First-principles data

O vacancy near the amorphous La₂O₃/amorphous SiO₂ interface, 3.3 Å into the amorphous SiO2 from interface 1, at a site bonded to 2 Si | TASK (remark: one site in one model; a metastable level in HSE06; not converged with the cell's size; the same calculation in HSE06 missed its lab check) | ε(-1/-2) − E_VBM, a-La₂O₃ 3.12 eV